[r²SCAN] ScZrTi₂As₂ (I4mm): calculated density = 5.957 g/cc, mean nearest-neighbour (NN) spacing = 2.720 Å, lattice constant a = 3.789 Å, lattice parameter c = 14.82 Å, As-site bond length averaged over the 9 nearest neighbours = 2.750 Å
[HISS] VPtAl₂ (P4/mmm) (remark: without LO-TO splitting): top zone-centre optical mode = 390 cm^-1